Computed values

Crystal; Symmetry; Case; Functional; Remark; Result
CaTaN2; I41/amd; -; optB86b-vdW; -; N(E) within ~0.2 eV of EF 0.314 states/eV per atom
AlWO4; Cmmm; -; HSE06; doubtful: it includes the strain energy of another functional's geometry; heat of formation -2.5 eV per atom
SrPbGe2O6; Fm-3m; -1.5% uniaxial strain along [111]; rVV10; -; "strain energy 2.717 meV atom⁻¹; uniaxial stress (tension positive) -4.737 GPa"
ZnAg2SiS4; Pc; +1% uniaxial strain along [001]; PBEsol+D3; -; electron effective mass m* 0.20 m_e